Simulation summary

[DFT (PBE)] ordered Ga0.5Al0.5P (space group P3m1, No. 156), neutral P-on-Ga antisite defect (P_Ga), 36-atom cell, from the pure elements (remark: doubtful: it includes the strain energy of another functional's geometry): formation enthalpy = 2.48 eV
[DFT (LDA)] TiPt2PdSi4 (space group Pm, No. 6), Sb substituting for Si (Sb_Si) (site 1 of 4), 25% Sb: average DOS within approximately ±0.4 eV of the Fermi level = 0.555 states/eV per atom
[PET-MAD-S 1.6 (machine-learned potential)] ordered Sn0.375Si0.5Ge0.125 (space group Cm, No. 8): E_f = 0.20 eV atom⁻¹
[DFT (PBEsol)] LaTaO4 (space group C2/c), neutral Li interstitial, 24-atom cell: largest displacement of a host atom = 0.204 Å
[SCAN] ordered W0.5Mo0.5S2, vanadium substituting for Mo in a sheet, under +2% of biaxial strain in its plane, 25% V: electron work function = 5.93 eV
[EAM (force field)] PtNi2Cu2Al5 (space group P3m1, No. 156): V/N = 15.3 Å^3/atom
[DFT (PBEsol)] Ca3MnO4 (space group C2/m, No. 12), (010) surface plane, 6.6 Å film (remark: doubtful): theoretical E_gap = 0.56 eV
[DFT (PBE)] Pt2Mo-type VNi2 (space group Immm), (100) surface, 3.7 Å film: electron work function = 4.10 eV
[DFT (r2SCAN)] ordered SiSe1.5S0.5 (space group C2, No. 5) (remark: doubtful: it includes the strain energy of another functional's geometry): mixing energy relative to SiS2 and SiSe2 in the I-42d structure = 5.420 meV atom⁻¹
[DFT (r2SCAN)] Na6MnCl8 (space group Fm-3m, No. 225), neutral Na monovacancy (V_Na), 30-atom cell: theoretical widest band gap in the vicinity of the Fermi level = 2.592 eV, theoretical occupied-unoccupied gap = 0.000 eV
[PBEsol+D3] In2AlP2As (space group P3m1, No. 156), (11-20) surface plane, 4.2 Å film: theoretical direct band gap = 2.018 eV
[DFT (PBE)] ordered PbHf0.5Zr0.5O3 (space group R3m, No. 160) (remark: doubtful): harmonic mean of the directional hole effective masses = 0.926 mₑ
[SevenNet-l3i5 (machine-learned potential)] pyrochlore Lu2Zr2O7 (space group Fd-3m, No. 227): arithmetic mean of the Voigt and Reuss shear moduli = 84.83 GPa, aggregate Young's modulus Y (VRH) = 217.5 GPa, second-order elastic constant C11 = 310.1 GPa, second-order elastic constant C12 = 94.04 GPa, second-order elastic constant C44 = 72.12 GPa, maximum zone-centre vibrational frequency of the computational cell = 755.8 1/cm
[HSE03] ZrOSe (space group P2_13, No. 198), (001) surface plane, 5.8 Å film: theoretical E_gap = 2.52 eV
[GLLB-SC] hexagonal diamond Si (space group P63/mmc): theoretical direct band gap = 1.600 eV [experimental value: Si (phase not stated): smallest direct gap 3.4 eV (4 K)]
[r²SCAN+rVV10] NbVO5 (space group Cm, No. 8), (010) surface plane, 3.7 Å film: ionization potential (IP) = 7.14 eV
[MACE-MPA-0 (machine-learned potential)] RhPd2 (space group P-3m1, No. 164), (0001) surface plane, 6.7 Å film: surface formation energy = 1.31 J m-2
[DFT (r2SCAN)] Bi5SbTe9, 2D sheet: unit-cell parameter a = 4.382 Å, cell parameter along the b axis = 11.62 Å, separation of the outermost nuclei along the surface normal = 7.543 Å
[DFT (PBEsol)] NbWTe4 (space group P-6m2, No. 187), neutral W-on-Nb antisite defect (W_Nb), 24-atom cell, from the pure elements (remark: doubtful: it includes the strain energy of another functional's geometry): formation enthalpy = 1.15 eV
[DFT (PBEsol)] BiSb3Te6, sheet: ionization potential (IP) = 4.33 eV
[PET-MAD-S 1.6 (machine-learned potential)] TiS2 (space group P-3m1) (remark: doubtful: it includes the strain energy of another functional's geometry): E_f = -1.51 eV atom⁻¹ [experimental value: formation enthalpy -407.1 kJ/mol, or -1.406 eV/atom (hexagonal, 298 K)]
[RPBE] TaMo2 (space group Fmmm, No. 69), (100) surface plane, 7.9 Å film (remark: doubtful: it includes the strain energy of another functional's geometry): surface formation energy = 3.13 J m-2
[DFT (LDA)] In3Ga2As5 (space group Cm), neutral Ga vacancy (site 2 of 2), 30-atom cell: theoretical occupied-unoccupied gap = 0.000 eV
[DFT (LDA)] HfSiC2 (space group R3m): theoretical widest band gap in the vicinity of the Fermi level = 1.195 eV, theoretical occupied-unoccupied gap = 1.195 eV